1. Si-terminated HfSi(210) (lattice constants b < c < a) with adsorbed CH$_3$NH: rev-vdW-DF2 (remark: this method missed its lab check) formation energy (against CH4(g), NH3(g) and H2(g)) 0.15 eV